rev-vdW-DF2//r2SCAN+rVV10 gives the reaction OH* + EtSH → SEt* + H2O (EtSH = ethanethiol) on a-SiO2 (4.1 OH/nm²) (supercell area of 1.45 nm²) (remark: r2SCAN+rVV10 missed its lab check on barriers; one patch of a glass that a learned potential made; the slab has a lower form) an energy barrier with respect to the adsorbed state of 1.71 eV and an E_TS − E(separated reactants) of 0.91 eV.
HSE06-D3(BJ)//r2SCAN+rVV10 gives the reaction GeH2(g) + H* → GeH3* (insertion in a surface bond) at a surface Si atom on H/Si(111) (simulation cell of area 1.15 nm²) (remark: not checked against measurements; a lower path may exist) a ΔE‡ relative to the adsorbed reactants of 0.13 eV, a relative energy of the TS (separated reactants = 0) of -0.84 eV and an E_a (reverse) of 1.53 eV.